monoclinic zirconia, La_Zr-N_O by r2SCAN meta-GGA => association energy (positive if bound) for La_Zr^{1-} + N_O^{4+} → (La_Zr–N_O)^{3+} 1.21 eV, association energy (positive if bound) for La_Zr^{1-} + N_O^{2+} → (La_Zr–N_O)^{1+} 0.90 eV, association energy (positive if bound) for La_Zr^{1-} + N_O^{1+} → (La_Zr–N_O)^{0} 0.73 eV, association energy (positive if bound) for La_Zr^{1-} + N_O^{1-} → (La_Zr–N_O)^{2-} -0.37 eV
o-hafnium oxide in No. 29, La_Hf-V_O by HSE06 hybrid DFT (remark: the host may rearrange around La_Hf(+2)) => association energy (positive if bound) for Fermi level at the host's own trapped hole's level 0.59 eV
β-silicon nitride, C_Si-C_Si by HSE06 hybrid DFT (remark: C_Si–C_Si(-4) may not be converged; C_Si(-4) can rearrange into a lower defect; some electrons of C_Si(-4) may be the host's own; C_Si(-4) may not be converged) => association energy (positive if bound) for Fermi energy at the conduction band edge -0.11 eV
InGaZnO4 in P2/m, Zn on Ga's site next to a vacancy of In, an ordered alloy by HSE06 hybrid DFT (remark: Zn_Ga–v_In(0) can rearrange into a lower defect; the host may rearrange around Zn_Ga–v_In(0); Zn_Ga–v_In can rearrange into a lower defect; the host may rearrange around v_In(0)) => association energy (positive if bound) for Zn_Ga^{0} + V_In^{0} → (Zn_Ga–V_In)^{0} 0.70 eV
CaF2 in Fm-3m, La on Ca's site next to O on F's site by HSE06 hybrid DFT => association energy (positive if bound) for La_Ca^{1+} + O_F^{0} → (La_Ca–O_F)^{1+} 0.04 eV, association energy (positive if bound) for La_Ca^{1+} + O_F^{1-} → (La_Ca–O_F)^{0} 1.22 eV
diamond (carbon), As_C-O_C by r2SCAN meta-GGA (remark: As_C–O_C(-1) is lower with its parts further apart) => association energy (positive if bound) for As_C^{0} + O_C^{1-} → (As_C–O_C)^{1-} 5.02 eV
4H-SiC in P63mc, B on Si's site next to Be on Si's site by r2SCAN meta-GGA => association energy (positive if bound) for B_Si^{1-} + Be_Si^{0} → (B_Si–Be_Si)^{1-} 0.56 eV, association energy (positive if bound) for B_Si^{1-} + Be_Si^{1-} → (B_Si–Be_Si)^{2-} -0.13 eV, association energy (positive if bound) for B_Si^{1-} + Be_Si^{2-} → (B_Si–Be_Si)^{3-} -0.99 eV
cubic indium oxide, Mg_In-Ti_In by HSE06 hybrid DFT (remark: the host may rearrange around Mg_In–Ti_In(+2); the host may rearrange around Mg_In(+1)) => association energy (positive if bound) for Fermi level at the host's own trapped hole's level -0.04 eV
low quartz (silica), Sn_Si-Sn_Si by PBE0 => association energy (positive if bound) for Sn_Si^{0} + Sn_Si^{0} → (Sn_Si–Sn_Si)^{0} -0.19 eV
beta-gallium oxide in No. 12, In_Ga-V_Ga by r2SCAN meta-GGA (remark: In_Ga–v_Ga(-3) may not be converged; In_Ga–v_Ga can rearrange into a lower defect; v_Ga can rearrange into a lower defect) => association energy (positive if bound) for In_Ga^{0} + V_Ga^{3-} → (In_Ga–V_Ga)^{3-} 0.01 eV
diamond cubic Si in Fd-3m, vacancy of Si next to a vacancy of Si by r2SCAN meta-GGA => association energy (positive if bound) for V_Si^{0} + V_Si^{1+} → (V_Si–V_Si)^{1+} 2.19 eV, association energy (positive if bound) for V_Si^{0} + V_Si^{0} → (V_Si–V_Si)^{0} 2.20 eV, association energy (positive if bound) for V_Si^{1-} + V_Si^{0} → (V_Si–V_Si)^{1-} 2.17 eV, association energy (positive if bound) for V_Si^{1-} + V_Si^{1-} → (V_Si–V_Si)^{2-} 1.83 eV
h-BN in P63/mmc, C on B's site next to Mg on B's site by HSE06 hybrid DFT (remark: C_B–Mg_B(-2) has rearranged away from the named sites) => association energy (positive if bound) for Fermi energy at the conduction band edge 0.98 eV